compound; system; functional; remark; result
a-SiO2 with a surface fluorine concentration of 4.1 at./nm²; "etch step (*O)2SiF2 + FNO(g) → (*O)SiF3 + *ONO (FNO breaking the Si-O back bond; once the site has reacted with 1 HF), at the Si that starts bonded to F at 1.56, F at 1.57, O at 1.60 and O at 1.60 Å, whose 1.60 Å bond breaks, 1.45 nm² cell"; HSE06-D3(BJ)//r²SCAN+rVV10 with a CCSD(T) cluster correction; "r2SCAN+rVV10 missed its lab check on barriers; a lower path may exist; one patch of a glass that a learned potential made; one site of one small amorphous model; the surface is metastable, as it has a lower form"; "forward barrier from the adsorbed state 0.38 eV; barrier height relative to the separated reactants 0.09 eV; reverse activation barrier 0.26 eV; Ea,overall (largest value of later-state energy minus earlier-state energy) 0.38 eV"
F/NH-terminated β-Si3N4(0001) (6.0 F/nm², 6.0 NH/nm²); "etch step (*N)2SiF2 + HCl(g) → (*N)SiClF2 + *NH (HCl breaking the Si-N back bond; once the site has reacted with 1 HF; the site also has a dative bond to *NH2), 1.50 nm² cell"; RPBE//r²SCAN+rVV10; r2SCAN+rVV10 missed its lab check on barriers; "forward barrier from the adsorbed state 2.90 eV; barrier height relative to the separated reactants 2.87 eV"
H-terminated Ge(111) (one H per surface Ge atom); etch step (*Ge)GeH(OH)2 + HF(g) + H2O(g) → *GeH + GeHF(OH)2(g) + H2O(g) (HF breaking the last Ge-Ge back bond, with H2O as the proton's relay), 1.25 nm² cell; r²SCAN+rVV10; this method missed its lab check on barriers; "forward barrier from the adsorbed state 1.72 eV; barrier height relative to the separated reactants 0.51 eV; reverse activation barrier with respect to the adsorbed final state 1.15 eV; overall reaction barrier, taken as the greatest climb from any state to a later one on the energy profile including desorption 1.72 eV"
Si(110), with one H on each top Si atom; etch step OH(g) → OH (on the site's own Si and its neighbour Si), with the surface's Si-Si parted (the first reaction of OH• near the Si-Si back bond of (*Si)(*SiH)2Si(OH)), 1.25 nm² cell; HSE06-D3(BJ)//r²SCAN+rVV10; "this method missed its lab check on barriers; a barrierless path may exist; a lower path may exist; another bond may react more easily; semilocal DFT tends to lower or remove radicals' barriers"; "ETS − EIS 0.16 eV; TS energy relative to separated reactants -1.78 eV; reverse activation barrier, Ea,rev 0.17 eV"